DFT results

* Be4Te3O in P-43m: RPA@r2SCAN E_f -0.8 eV atom⁻¹